Within r2SCAN, CGaMn2 (R-3m) is found to have a colour CIELAB (L*) of 81, a colour CIELAB (a*) of -1, a colour CIELAB (b*) of 4 and a colour CIELAB (C*) of 4. Within r2SCAN, Ca2Au9Ga3 (C222) is found to have a colour CIELAB (L*) of 87, a colour CIELAB (a*) of -1, a colour CIELAB (b*) of 7 and a colour CIELAB (C*) of 7. Within r2SCAN, Al5NiRhSr (Imm2) is found to have a colour CIELAB (L*) of 77, a colour CIELAB (a*) of 2, a colour CIELAB (b*) of 5 and a colour CIELAB (C*) of 5. Within r2SCAN+rVV10, As2Sb (C2/m) is found to have a colour CIELAB (L*) of 68, a colour CIELAB (a*) of 0.00, a colour CIELAB (b*) of -3 and a colour CIELAB (C*) of 3. Mg3HfRh4 (R-3m) was studied in r2SCAN, where its colour CIELAB (L*) equals 77, its colour CIELAB (a*) equals 4, its colour CIELAB (b*) equals 3 and its colour CIELAB (C*) equals 5. Pd8TiZn2 (Immm) was studied in r2SCAN, where its colour CIELAB (L*) equals 83, its colour CIELAB (a*) equals 1, its colour CIELAB (b*) equals -2 and its colour CIELAB (C*) equals 2. Within r2SCAN, MnNiCuGa (F-43m) is found to have a colour CIELAB (L*) of 71, a colour CIELAB (a*) of 3, a colour CIELAB (b*) of 1 and a colour CIELAB (C*) of 3. Within r2SCAN, Mg4Pd2Pt (R-3m) is found to have a colour CIELAB (L*) of 84, a colour CIELAB (a*) of 1, a colour CIELAB (b*) of 4 and a colour CIELAB (C*) of 4. AgCuSn (Immm) was studied in r2SCAN, where its colour CIELAB (L*) equals 89, its colour CIELAB (a*) equals 3, its colour CIELAB (b*) equals 12 and its colour CIELAB (C*) equals 12. C5Hf8 (R-3m) was studied in r2SCAN, where its colour CIELAB (L*) equals 72, its colour CIELAB (a*) equals -3, its colour CIELAB (b*) equals 6 and its colour CIELAB (C*) equals 7. Within r2SCAN, La4NO3 (Pm-3m) is found to have a colour CIELAB (L*) of 73, a colour CIELAB (a*) of 13, a colour CIELAB (b*) of 55 and a colour CIELAB (C*) of 56. Within r2SCAN, MnNb2W (P4/mmm) is found to have a colour CIELAB (L*) of 83, a colour CIELAB (a*) of 1, a colour CIELAB (b*) of 5 and a colour CIELAB (C*) of 5. Within r2SCAN, Sc2SnZn (P4/mmm) is found to have a colour CIELAB (L*) of 72, a colour CIELAB (a*) of 0.00, a colour CIELAB (b*) of -4 and a colour CIELAB (C*) of 4. Au2Si2Th (I4/mmm) was studied in r2SCAN, where its colour CIELAB (L*) equals 79, its colour CIELAB (a*) equals -2, its colour CIELAB (b*) equals 0.00 and its colour CIELAB (C*) equals 2. Within r2SCAN, AlNi2Ta (P6_3/mmc) is found to have a colour CIELAB (L*) of 78, a colour CIELAB (a*) of -5, a colour CIELAB (b*) of -1 and a colour CIELAB (C*) of 5. Within r2SCAN, GaLa3Sn6 (Cmmm) is found to have a colour CIELAB (L*) of 80, a colour CIELAB (a*) of 2, a colour CIELAB (b*) of 1 and a colour CIELAB (C*) of 3.